Q: What does r²SCAN + spin-orbit coupling give for Ba2(OH)2ICl (P3m1)?
A: The spin-orbit-induced spin splitting in the valence band is 0.00 meV and the conduction-band spin splitting Δc is 0.00 meV.

Task: estimate the r2SCAN result for MnPtCu14 (Amm2).
Answer: atomic volume 12 A^3/atom

Q: What does r2SCAN give for the 119Sn Mössbauer spectrum of TiNbSnN (P-6m2)?
A: The site-averaged isomer shift δIS (CaSnO3 or SnO2 reference) is 1.98 mm/s.

Q: What does r²SCAN+rVV10 shifted to the HSE06 gap give for Tl2TcBrCl6 (P1)?
A: The long-wavelength refractive index is 2.27, the electronic contribution to the dielectric constant is 5.17, the refractive index at 589 nm is 2.44, the birefringence Δn at long wavelengths is 0.120, the Δn at 589 nm is 0.847 and the lowest photon energy with direct absorption coefficient α_dir ≥ 1 μm⁻¹ is 1.79 eV.